Simulation summary

Within HSE06, the Hf-Si pair (Hf_Zr–Si_Zr) in monoclinic ZrO2 in P21/c (charge -1, spin 1/2, about C1 symmetry, nucleus: O with 1 Si at 1.66 Å, 1 Hf at 2.12 Å and 1 Zr at 2.22 Å, 1.66 Å from the atom with the most spin) is found to have a net p spin on the atom (in its PAW sphere) of 0.037 electrons.